{"compound": "interstitial Cu inside the layer in free-standing monolayer 2H-MoTe2", "method": "r2SCAN+rVV10+SOC", "remark": "such values missed their lab check", "(0/+1) thermodynamic transition level above the valence band edge [eV]": 0.30, "donor ionization energy (0/+1) [eV]": 0.74, "vacuum-referenced (+1/0) charge transition level [eV]": -4.65, "acceptor ionization energy (-1/0) [eV]": 0.88, "(-1/0) thermodynamic transition level below the conduction band edge [eV]": 0.16, "vacuum-referenced (0/-1) charge transition level [eV]": -4.06}
{"compound": "amorphous WO3 with 4.1 OH per nm² (a model of tungsten's native oxide)", "system": "reaction EtOH → OEt* + H* (by O-H scission; EtOH = ethanol), 1.46 nm² cell", "method": "ωB97M-V//r2SCAN+rVV10", "remark": "r2SCAN+rVV10 missed its lab check on barriers; one patch of a glass that a learned potential made", "activation energy from the adsorbed state [eV]": 1.24, "apparent activation energy relative to the separated reactants [eV]": 0.36}
{"compound": "clean TiN(100)", "system": "bis(cyclopentadienyl)dihydridomolybdenum adsorbed on a full inhibitor layer of acetylacetone (enol) (bound by Hacac → C5H7O2* + ½ H2; 3.4 per nm²), less one molecule per cell,, 10 Pa gas pressure, 1.78 nm² cell", "method": "transition-state theory on r2SCAN+rVV10", "remark": "not checked against measurements; with estimated vibrations", "log10(equilibrium coverage) of the molecularly adsorbed species at 250 °C, as a fraction of sites and with reactions neglected": -8.8}
{"compound": "(hexafluoroacetylacetonato)(vinyltrimethylsilane)copper adsorbed on bare Cu(111)", "system": "non-dissociative adsorption, θ = 0.67 nm⁻²", "method": "r2SCAN+rVV10", "remark": "partly dissociated, with a bond stretched by over 18%", "net charge of the adsorbed species by Bader partitioning [e]": -0.35, "work function change upon adsorption [eV]": -0.40}
{"compound": "entrance complex for the SiH3 + OH abstraction channel of the gas-phase O + SiH4 reaction", "system": "on the triplet surface", "method": "ωB97M-V//ωB97X-D3(BJ)", "remark": "not checked against measurements", "H − H(separated reactants) at 298 K [kJ mol⁻¹]": -2.0}
{"compound": "rhodium monosilicide", "space_group": "Pnma, no. 62", "method": "TASK", "remark": "not checked against measurements", "ballistic-limit conductance per cross-sectional area, current crossing the (001) plane [×10¹⁵ S/m²]": 0.240, "ballistic-limit conductance per cross-sectional area, current crossing the (100) plane [×10¹⁵ S/m²]": 0.122, "ballistic-limit conductance per cross-sectional area, current crossing the (010) plane [×10¹⁵ S/m²]": 0.408, "ballistic-limit conductance per cross-sectional area, current crossing the (110) plane [×10¹⁵ S/m²]": 0.360, "ballistic-limit conductance per cross-sectional area, current crossing the (101) plane [×10¹⁵ S/m²]": 0.180, "ballistic-limit conductance per cross-sectional area, current crossing the (011) plane [×10¹⁵ S/m²]": 0.386}
{"compound": "amorphous form of HfOF2", "system": "reaction Hf* + 4 F* + 3 HBr(g) → Hf vacancy + HfFBr3(g) + 3 HF(g) at a top Hf atom (originally bonded to 6 F), cell area 1.39 nm²", "method": "rev-vdW-DF2//r2SCAN+rVV10", "remark": "r2SCAN+rVV10 missed its lab check on which materials etch; one site of one small amorphous model", "energy of the overall reaction per atom removed [eV]": 2.91}
{"compound": "hydroxylated wurtzite ZnO(0001) with 5.6 bridging OH/nm²", "system": "reaction O-InMe2* + H2O → O-InMe(OH)* + CH4 (co-reactant's ligand exchange; following O-H* + InMe3 → O-InMe2* + CH4; the grafted In is bonded to one O and one OH of the surface), surface supercell of 1.08 nm²", "method": "ωB97M-V//r2SCAN+rVV10", "remark": "r2SCAN+rVV10 missed its lab check on barriers; the polar slab has an unscreened field", "activation barrier relative to the adsorbed state [eV]": 1.21, "TS energy vs. separated reactants [eV]": 0.12, "energy barrier of the reverse surface reaction, from adsorbed products [eV]": 1.59}